Simulation summary

Calculations on La5In3O (I4/mcm, No. 140) with DFT-r2SCAN yield a reflectance (450 nm) of 43 %, a reflectance (550 nm) of 52 %, a reflectance (633 nm) of 52 % and a reflectance (650 nm) of 52 %.
Calculations on LaMnNiSi2 (I-4m2, No. 119) with DFT-r2SCAN yield an electrons per atom (filled shells, La 5d) of 2.4, a band centre from the Fermi level (filled shells, La 5d) of -2.77 eV, an electrons per atom (filled shells, La 4f) of 0.2, a band centre from the Fermi level (filled shells, La 4f) of -2.02 eV, an electrons per atom (filled shells, Mn 3d) of 5.6 and a band centre from the Fermi level (filled shells, Mn 3d) of -3.07 eV.
With DFT-r2SCAN, we obtain for BaGaIrO6 (P312) an elastic constant (C11) of 172 GPa, an elastic constant (C12) of 93.4 GPa, an elastic constant (C13) of 46.4 GPa, an elastic constant (C33) of 94.5 GPa, an elastic constant (C44) of 28.7 GPa and an elastic constant (C15) of -18.4 GPa.
With GW (G0W0@r2SCAN), we obtain for Zn2Ga2O5 (R3m, No. 160) a theoretical least direct gap of 3.55 eV, a quasiparticle weight at valence top of 0.77, a quasiparticle weight at conduction bottom of 0.83, a theoretical band gap with spin-orbit coupling of 3.53 eV and a theoretical least direct gap with spin-orbit coupling of 3.53 eV.
With r2SCAN+U shifted to the HSE06 gap, we obtain for FrCoF4 (P-1) an onset of direct absorption at 1 per μm of 4.13 eV, a theoretical onset above band gap of 0.04 eV, an onset of direct absorption at 10 per μm of 4.87 eV, a direct absorption at 589 nm of 0.00 per μm and an efficiency of an ideal solar cell 0.5 μm thick by direct absorption of 0.0 %.
With DFT-r2SCAN, we obtain for CaRhPtGa2 (P4/nmm, No. 129) a mean Bader charge (Ca) of 1.46 e, a mean Bader charge (Rh) of -0.84 e, a mean Bader charge (Pt) of -1.48 e and a mean Bader charge (Ga) of 0.43 e.
With DFT-r2SCAN, we obtain for Sc4CTe2Se (P2/m, No. 10) an electrons per atom (filled shells, Sc 3d) of 1.9, a band centre from the Fermi level (filled shells, Sc 3d) of -2.83 eV, an electrons per atom (filled shells, C 2p) of 3.5, a band centre from the Fermi level (filled shells, C 2p) of -2.61 eV, an electrons per atom (filled shells, Te 5s) of 1.7 and a band centre from the Fermi level (filled shells, Te 5s) of -11.99 eV.
Calculations on RbSrIrH6 (F-43m, No. 216) with DFT-r2SCAN yield a highest NQR line (H) of 0.061 MHz.
With DFT-r2SCAN, we obtain for ZrPd (Cmcm, No. 63) an absorption of a small sphere in water (400 to 700 nm) of 17 μm²/μm³ and an absorption of a small sphere in water (700 to 1350 nm) of 4.9 μm²/μm³.
Calculations on Sc2NbCo2 (Immm, No. 71) with DFT-r2SCAN yield a largest spin moment within a sphere of 0.56 μB.
Calculations on Ta5Al2Sn (Fmmm) with DFT-r2SCAN yield a states at Fermi level with spin-orbit coupling of 0.67 per eV per atom.
With r2SCAN+rVV10 shifted to the HSE06 gap, we obtain for Rb2PdSe2 (Immm, No. 71) a refractive index at long wavelengths of 2.38, an electronic permittivity of 5.64, a refractive index at 589 nm of 2.66, a birefringence at long wavelengths of 0.719, a birefringence at 589 nm of 1.103 and an onset of direct absorption at 1 per μm of 2.52 eV.
Calculations on Hf2TiAl3 (P6_3/mmc, No. 194) with DFT-r2SCAN yield a site moments (Ti) of 0.57 μB.
Calculations on ordered Fe3Ga0.2Al0.8 (P4/mmm, No. 123) with DFT-r2SCAN yield a bulk modulus of 171 GPa.
With DFT-r2SCAN, we obtain for ZrGa6Al (Cmmm, No. 65) a plasma frequency of 6.05 eV, a rms Fermi velocity of 8.68 ×10⁵ m/s, a resistivity times mean free path of 12.7 ×10⁻¹⁶ Ω m², a lowest plasma frequency of 5.14 eV, a highest plasma frequency of 6.70 eV and a resistivity times mean free path along best axis of 10.4 ×10⁻¹⁶ Ω m².
With DFT-r2SCAN, we obtain for Ba2Pd3P3 (Immm, No. 71) a unscreened plasma energy of free electrons of 3.15 eV, a least unscreened plasma energy over polarisations of 2.37 eV, a lowest plasmon of 12.70 eV, a sunlight absorbed by an opaque piece of 57 %, a daylight through a 10 nm film of 44 % and a width of hyperbolic range of 0.00 eV.